Computed values

r²SCAN on HSE06 geometries predicts that a vanadium substitutional in Si (silicon) (charge -1, spin 1, about Td symmetry, nucleus: Si with 3 Si at 2.34 Å and 1 V at 2.45 Å, 2.45 Å from the atom with the most spin, mean of 4 alike) (remark: the isotropic part lacks core polarization) has a Si-29 contact hyperfine constant of 45.5 MHz and a ²⁹Si anisotropic hyperfine parameter b (with A∥ = a + 2b) of 2.38 MHz.